Simulation summary

Q: What does r2SCAN + Kubo-Greenwood on PBEsol geometries give for randomly placed interstitial N atoms in IrAl (Pm-3m) (2.8 per 100 lattice sites, begun on the site that a learned potential chose, atoms at rest, averaged over directions) (remark: not checked against measurements; the extrapolation to zero broadening is over 20% unsure; spin-orbit coupling, which is left out, would probably raise it; the interstitials may not be on their most stable site; another site could change it twofold or more; many interstitials left their starting site)?
A: The residual resistivity ρ0 is 65.5 micro-ohm cm and the ratio of residual resistivity ρ0 to defect content is 23 μΩ cm per % of sites.

Q: What does HSE06 give for interstitial H near the interface of pseudomorphic Si on Si0.75Ge0.25(001) (8.2 Å into the Si0.75Ge0.25 from interface 1, bonded to 2 Si at charge +1, bonded to 1 Si at charge -1) (remark: one site in one model; a metastable level; this method missed its lab check)?
A: The ET,vert(+1→0) − EV(Si0.75Ge0.25) is 0.81 eV, the ionic relaxation energy in charge state 0 after a vertical transition from charge state +1 is 0.05 eV, the ET,vert(0→+1) − EV(Si0.75Ge0.25) is 0.70 eV, the ionic relaxation energy in charge state +1 after a vertical transition from charge state 0 is 0.05 eV and the mass-weighted displacement ΔQ between charge states +1 and 0 is 0.9 amu^½ Å.

Task: estimate the r2SCAN+rVV10 result for one He atom in a-SiN:H ([H] = 20 at.%, cell composition Si44N62H26) (at one cell's lowest site, centred 2.18 Å from the nearest atom of the undisturbed glass, closest contact He to H 2.25 Å, at rest) (remark: the glass is a bond-switching model).
Answer: harmonic vibrational frequency of the guest's highest mode with the glass atoms frozen 250 cm-1, 2nd highest harmonic frequency of the guest (host atoms fixed) 180 cm-1 and 3rd highest harmonic frequency from the guest-only partial Hessian 100 cm-1

Task: estimate the RPBE result for H-doped Σ19 (116)[1-10] symmetric tilt grain boundary in bcc Mo (one solute atom per 0.61 nm²) (remark: the same calculation in r2SCAN missed its lab check).
Answer: segregation energy at the most stable site, relative to an interstitial site in bulk Mo (negative = favorable segregation) -0.90 eV

Task: estimate the transition-state theory on r2SCAN+rVV10 result for the reaction [C5H7O2]* + Hf(NMe2)4 → NMe2* + [C5H7O2]Hf(NMe2)3* (Hf(NMe2)4 = tetrakis(dimethylamido)hafnium) at a full inhibitor layer of acetylacetone (enol) (bound by Hacac + OH* → C5H7O2* + H2O; 2.8 per nm²) on Cu2O(100) with 5.6 bridging OH per nm² (a model of copper's native oxide) (1.43 nm² cell, gas at 10 Pa) (remark: not checked against measurements; a surface atom is drawn up, over an unknown barrier; from a constrained structure, not a true saddle; in the adsorbed product the ligand only bridges to the surface; with estimated vibrations).
Answer: log10(k_rev/s⁻¹) at 250 °C 0.5

Q: What does r2SCAN with spin–orbit coupling give for K3Au5Tl (Imma) (r2SCAN structure, axes a < c < b)?
A: The Fermi velocity averaged over the Fermi surface is 4.61 ×10⁵ m/s.

Q: What does r2SCAN+rVV10 give for a free-standing (001) slab of polar orthorhombic (Pca21) ZrO2 with 6 cation layers (polar axis c, 1×2 cell, with 1 × (F⁻ added on the positive face and O replaced by F on the negative face) per 53 Å² cell) (remark: not checked against measurements)?
A: The average bond length d_avg of F coordinated to 2 metal atoms at the surface with positive polarization charge is 2.14 Å, the average Bader charge of F_2c on the P+ surface is -0.76 e, the average bond length d_avg of O coordinated to 2 metal atoms at the surface with positive polarization charge is 1.98 Å, the average Bader charge of O_2c on the P+ surface is -1.23 e, the average bond length d_avg of O coordinated to 4 metal atoms at the surface with positive polarization charge is 2.27 Å and the average Bader charge of O_4c on the P+ surface is -1.37 e.

Task: estimate the r2SCAN-D4//ωB97X-D3(BJ) result for the gas-phase ion-pair formation e⁻ + AsN → As⁻ + N⁺ + e⁻ (parent molecule: arsenic mononitride) (remark: not checked against measurements).
Answer: thermodynamic threshold (T = 0 K) 18.56 eV

Q: What does r2SCAN give for interstitially incorporated Ru in amorphous Ru46W28N26 (relaxed from the largest voids, mean over sites) (remark: this method missed its lab check; a learned potential made the glass; some hops end in hardly any well; the glass settled further at some sites; single hops understate the barrier to diffusion)?
A: The minimum migration energy for one hop is 1.11 eV and the transition-state solution energy for the easiest hop, relative to bulk ruthenium is 1.96 eV.

Q: What does r2SCAN+rVV10 give for monolayer PtSe2 on monolayer HfSe2 (parallel, AbC BcA stacking) (sites lettered from the bottom, anions in capitals, strained to a common lattice) (remark: not checked against measurements)?
A: The valence band maximum at the Γ point with respect to the top-surface vacuum level is -5.846 eV, the proportion of the valence-band-edge state localised in layer 1 from the bottom is 95 %, the proportion of the valence-band-edge state localised in layer 2 from the bottom is 5 %, the EC(M) − E_vac,top is -5.033 eV, the layer 1 contribution to the CBM (layers counted from the bottom) is 99 % and the layer 2 contribution to the CBM (layers counted from the bottom) is 1 %.

Task: estimate the ωB97M-V//PBE0-D3(BJ) result for the gas-phase reaction WO2F2 + SiH4 → WO2HF + SiH3F (remark: not checked against measurements).
Answer: single-step enthalpy barrier at 298 K from separated reactants 62.9 kJ/mol, one-step Gibbs free energy barrier at 298 K and 1 bar relative to the separated reactants 104 kJ/mol, one-step Gibbs free energy barrier at 500 K and 1 bar relative to the separated reactants 133 kJ/mol and one-step Gibbs free energy barrier at 700 K and 1 bar relative to the separated reactants 163 kJ/mol

Q: What does ωB97X-D3(BJ) give for gaseous As(OEt)⁻ (doublet, anion of: ethoxoarsenic)?
A: The ZPVE is 1.892 eV.